DFT results

| crystal | method | Schottky barrier height for electrons [eV] |
|---|---|---|
| Ir(001)/AlF₃(101̄0) (rhombohedral trifluoride type) interface | r2SCAN+rVV10 with HSE06 band edges | 3.38 |